First-principles data

| crystal | symmetry | theory | enthalpy of formation [eV atom⁻¹] |
|---|---|---|---|
| AgNiO₂ (silver nickel oxide) | P2₁/c | r²SCAN+U | -0.76 |
| Sr₃WO₆ (tristrontium tungstate) | R-3 | r2SCAN | -2.97 |
| K₂MgPuO₆ | Fm-3m | r2SCAN | -2.24 |
| Y4NiPbSb3 | Immm | r2SCAN | -1.07 |
| Li₅SrBeN₃ | C2/m | r2SCAN | -0.57 |
| PaTaN₃ | Pnma | r2SCAN | -1.62 |
| BaCo2O4 | Imm2 | r²SCAN+U | -1.73 |
| RbCu₃O₂ | P-3m1 | r2SCAN | -0.79 |